Simulation summary

At the r²SCAN+rVV10 level, an F atom (bonded to Ge of the surface) of reacted NF3 (split into F2N (on Ge) and F (on Ge)) on H–Ge(100)(2×1) with one Ge–H bond per dimer atom (adsorbate coverage of 0.78 per nm²) (remark: other products may be lower) shows an adsorbate–substrate bond distance d(F–Ge) of 1.77 angstrom and a height above the topmost non-hydrogen atom of the adsorbate-free surface of 0.8 angstrom.